Calculated properties

According to DFT-r2SCAN, chalcopyrite SnCdSb$_2$ has a lattice parameter a of 6.568 Å, a lattice parameter c of 12.97 Å, a ρ of 5.633 g/cm³, a mean distance to the closest neighbouring atom of 2.830 Å, a d$_{min}$(Cd–first shell) of 2.827 Å and a maximum first-shell bond length around cadmium of 2.827 Å.

At the DFT-HSE06 level, pentalithium gallate (Li$_5$GaO$_4$) in P2/m, no. 10 shows a mean distance between the gallium site and the 6 closest atoms of 2.061 Å.